Simulation summary

Compound	Symmetry	System	Functional	Remark	Aluminum-27 nuclear quadrupole coupling eQV_zz/h [MHz]	Atomic spin population (Voronoi partitioning) [electrons]
θ-aluminum oxide	C2/m	vacant Al site (VAl), charge 0, spin 3/2, on the Al site with 4 O at a mean 1.77 Å, about C2 symmetry, nucleus: Al with 6 O at 1.85 to 2.02 Å, 1.9 Å from the atom with the most spin, mean of 4 alike	DD-PBE0 on HSE06 geometries	the ground state is unsure	3.49	-0.005